Computed values

A B dopant on a C site adjacent to a B dopant on a C site (B_C–B_C) in 4H-silicon carbide in P6₃mc (4H polytype, charge +1, spin 1/2, on the quasi-cubic site of C and the quasi-cubic site of C, about C1 symmetry, nucleus: C with 4 Si at 1.88 to 1.90 Å, 3.24 Å from the atom with the most spin) was studied in r²SCAN on HSE06 geometries (remark: probably depends on the cell's size; in a test radical the isotropic part was over 25% off the all-electron value), where its isotropic ¹³C hyperfine coupling constant equals 6.76 MHz and its anisotropic ¹³C HFC A_aniso (A∥ = A_iso + 2A_aniso) equals 4.48 MHz.